## amorphous InZnO_x (In/Zn = 1/5), Zn atom (bonded to 4 O; 3.99 Å from the defect) at interstitial H (charge -1; as a hydroxyl; nearest metals Zn at 2.4 Å, Zn at 2.5 Å, Zn at 2.7 Å, Zn at 2.8 Å and In at 2.8 Å)
r²SCAN results
remark: such values missed their lab check; a learned potential made the glass; it may ionize in a larger cell; metals trap two of the electrons, and in HSE06 such forms are almost never as stable as charge +1; includes a lasting rearrangement of the glass
⁶⁷Zn quadrupolar coupling constant C_Q: 24.6 MHz
electric-field-gradient (EFG) asymmetry η: 0.45

## amorphous GaZnO_x (Ga/Zn = 1/5), Zn atom (bonded to 5 O; to 4 O without the defect; 2.65 Å from the defect) at interstitial H (charge -1; as a hydroxyl; nearest metals Ga at 2.3 Å, Zn at 2.6 Å, Zn at 2.7 Å, Ga at 2.7 Å and Ga at 3.4 Å)
r²SCAN results
remark: such values missed their lab check; a learned potential made the glass; metals trap two of the electrons, and in HSE06 such forms are almost never as stable as charge +1
⁶⁷Zn quadrupolar coupling constant C_Q: -15.3 MHz
electric-field-gradient (EFG) asymmetry η: 0.43

## amorphous phase of In-Ga-Zn-O with 2:1:3 cation stoichiometry, Zn atom (bonded to 4 O; 2.48 Å from the defect) at interstitial H (charge -1; as H on metal; nearest metals Zn at 1.6 Å, Zn at 1.7 Å, Ga at 2.5 Å, Zn at 2.5 Å and Ga at 3.0 Å)
HSE06 on r²SCAN geometries results
remark: such values missed their lab check; a learned potential made the glass; usually not the lowest form at this charge
⁶⁷Zn quadrupolar coupling constant C_Q: 27.0 MHz

## amorphous GaZnO_x (Ga/Zn = 1/2), Zn atom (bonded to 4 O; 2.67 Å from the defect) at interstitial H (charge -1; as a hydroxyl; nearest metals Ga at 2.5 Å, Zn at 2.6 Å, Ga at 2.7 Å, Zn at 2.7 Å and Zn at 2.7 Å)
r²SCAN results
remark: such values missed their lab check; a learned potential made the glass; metals trap two of the electrons, and in HSE06 such forms are almost never as stable as charge +1
⁶⁷Zn quadrupolar coupling constant C_Q: 26.2 MHz
electric-field-gradient (EFG) asymmetry η: 0.85